Computed values

Rh growth on Rh(111) by thermal ALD with (1,3-cyclohexadiene)(ethylcyclopentadienyl)rhodium followed by CH$_{3}$CH(CH$_{3}$)OH, doses: 10 Pa for 2 s then 100 Pa for 10 s, with 5 s purges, chd: 1,3-cyclohexadiene; a mean-field microkinetic model on rev-vdW-DF2 (worse than guessing on published processes) (remark: this model missed its lab check; the model has no sink for the precursor's carbon, so any that stays limits growth; no growth of Rh, with solid C favoured; that may be false, as this functional puts deposition too far uphill); net per-cycle Rh growth at 100 °C 0.00 atoms/nm²; net per-cycle Rh growth at 200 °C 0.00 atoms/nm²; net per-cycle Rh growth at 300 °C 0.00 atoms/nm²; net per-cycle Rh growth at 400 °C 0.00 atoms/nm²